Calculated properties

We ran r2SCAN on an O atom (bonded to 2 In and 2 Zn; 4.00 Å from the defect) at interstitial H (charge +1; as a hydroxyl; nearest metals Ga at 2.5 Å, Zn at 2.5 Å, Zn at 2.5 Å, Zn at 2.6 Å and Ga at 3.0 Å) in InGaZnO4 (amorphous) (remark: such values missed their lab check; a learned potential made the glass; the sign means little, as η is near 1) and found that its quadrupole coupling C_Q of ¹⁷O is -2.38 MHz and its field-gradient asymmetry η is 0.94.